With r2SCAN+rVV10, we obtain for Au1 I1 O2 Sr2 in R3̄m, rhombohedral a mass density of 6.02 g/cm3, a formation energy with respect to competing phases of 37 meV atom⁻¹ and an E_coh per atom of 4.57 eV atom⁻¹.